DFT results

Crystal, Symmetry, Method, Result
K₂Sn(AsO₄)₂, P3̄, r2SCAN, electron density-of-states effective mass 0.53 mₑ; NC (300 K) 9.7e+18 per cm³; splitting between the lowest and second-lowest conduction bands 1.97 eV; hole mass 11 mₑ; hole DOS mass mdh 16 mₑ; effective DOS Nv (T = 300 K) 1.6e+21 per cm³
C₁₅H₁₁IO₂S, P1̄, r2SCAN+rVV10, C 2p electron count per atom (filled states) 2.8; mean energy of the filled carbon 2p states measured from the valence band edge -4.98 eV; H 1s electron count per atom (filled states) 0.7; mean energy of the filled hydrogen 1s states measured from the valence band edge -5.97 eV; O 2p electron count per atom (filled states) 4.5; mean energy of the filled oxygen 2p states measured from the valence band edge -4.23 eV
SrIn2(P2O7)2, C2/c, r2SCAN, ratio of bulk to shear moduli (K/G) 2.05; longitudinal sound velocity vL 5.91 km/s; shear sound velocity 3.22 km/s; mean acoustic wave velocity 3.59 km/s; T_Debye 453 K; minimum lattice thermal conductivity κ_min 1.2 W/mK
VNi₆Si, P4/mmm, r2SCAN, heat of formation -0.31 eV per atom
La3IrSn, Pnma, r2SCAN, mean atomic volume 31.0 Å³/atom
Sr₂CeThN₄, P2/m, r2SCAN, mean atomic volume 17.7 Å³/atom
SrZrN2, I-42d, r2SCAN, Zr 4d electron count per atom (filled states) 2.4; mean energy of the filled zirconium 4d states measured from the valence band edge -2.07 eV; N 2p electron count per atom (filled states) 4.4; mean energy of the filled nitrogen 2p states measured from the valence band edge -1.44 eV
Ba2Au3InAl4, P-4m2, r2SCAN, shortest Au–Al distance 2.64 Å; shortest In–Al distance 2.78 Å; shortest Ba–Al distance 3.49 Å
BaCoP, P2₁/c, HSE06, calculated band gap Eg 0.00 eV
C₁₅H₁₄N₄O₅, P1̄, r2SCAN+rVV10, effective mass of holes at an angle of 19° to [111] 3.2 mₑ; effective hole mass along a direction tilted 12° from the c axis 9.4 mₑ
Ta₃GaSi, Cmmm, r2SCAN, interband ε2 averaged over 800–2500 nm 38
C₇H₅BrN₂, P2₁/c, r2SCAN+rVV10, avg. Bader charge (C) 0.27 e; avg. Bader charge (H) 0.18 e; avg. Bader charge (N) -1.34 e; avg. Bader charge (Br) -0.10 e